First-principles data

Formula & Case & Functional & Remark & ⁷¹Ga quadrupolar coupling constant C_Q [MHz] \\
\hline
amorphous InGaZnO4 with a low mass density of 5.53 g cm⁻³ & Ga atom (bonded to 4 O at 1.81 to 1.89 Å), defect-free, quenched sample 7 & LAK on r²SCAN geometries & such values missed their lab check; a learned potential made the glass & -13.7 \\